Compound; Symmetry; Case; Theory; Median free path (heat carriers) [nm]; Median speed (heat carriers) [km/s]; Median lifetime (heat carriers) [ps]
RhAlF₆; #148; at T = 300 K; r2SCAN; 47; 3.9; 11
Ba3SiO5; I4/mcm; at 300 K; r2SCAN; 2.2; 2.3; 1.6
V₅S₆; #163; at T = 600 K; r2SCAN; 24; 3.6; 6.0
Sr3InP3; Pnma; at 300 K; r2SCAN+rVV10; 27; 2.2; 12
AgIrTeO6; P-31c; at 600 K; r2SCAN; 12; 2.3; 5.5
Ga₃In₂P₃S₃; #25; at T = 300 K; r2SCAN; 44; 2.1; 25
BaLaAgTe2Se; Cmcm; at 300 K; r2SCAN+rVV10; 30; 1.7; 16
BeGeN₂; #122; at T = 600 K; r2SCAN; 78; 4.5; 15
Na4B2O5; C2/c; at 300 K; r2SCAN; 8.9; 3.0; 2.5
Ca₃BaTe₄; #194; at T = 600 K; r2SCAN+rVV10; 10; 1.7; 7.1
strontium hydride chloride; #129; at T = 600 K; r2SCAN; 5.4; 2.3; 2.3
Ni₃PtO₈B₂; #12; at T = 600 K; r2SCAN+U; 32; 3.3; 8.8
tantalum pentoxide; #12; at T = 300 K; r2SCAN; 16; 4.0; 4.3
MoTeSe; #160; at T = 600 K; r2SCAN+rVV10; 50; 2.5; 15
sodium metasilicate; #36; at T = 300 K; r2SCAN; 20; 3.5; 5.1
BaYSi4N7; P63mc; at 300 K; r2SCAN; 120; 4.2; 24
Ir3Si4; Pnma; at 300 K; r2SCAN; 46; 2.4; 18
Cu2GaAlO4; P-3m1; at 300 K; r2SCAN; 160; 4.1; 37
Ba3CaSi2; Ibam; at 300 K; r2SCAN; 8.7; 1.5; 6.9
SnZn₂Se₄; #82; at T = 600 K; r2SCAN+rVV10; 34; 2.0; 16
CaSr₂O₃; #70; at T = 600 K; r2SCAN; 35; 3.5; 9.1
Al₃InTe₄; #186; at T = 600 K; r2SCAN+rVV10; 32; 1.6; 15
PtMn₃O₈; #166; at T = 600 K; r2SCAN+U+rVV10; 57; 4.1; 12
AlSiS; R-3m; at 600 K; r2SCAN+rVV10; 34; 3.3; 9.4